{"compound": "Ag2In3Ni6Pd", "space_group": "P3m1", "method": "PET-OMat-S (machine-learned potential)", "lowest optical phonon at the zone centre (negative if imaginary) [cm⁻¹]": 34.04}
{"compound": "Al5GaP6", "space_group": "P31m", "system": "+0.5% uniaxial strain parallel to [11-20]", "method": "SevenNet-l3i5 (machine-learned potential)", "volume [Å³ per atom]": 21}